First-principles data

crystal & symmetry & system & method & mean density of states in a window of roughly ±0.2 eV centred on EF [states/eV per atom] \\
\hline
PdSe2 & Pa-3 & (010)-oriented surface, film thickness 9.4 Å & DFT-PBE & 0.418 \\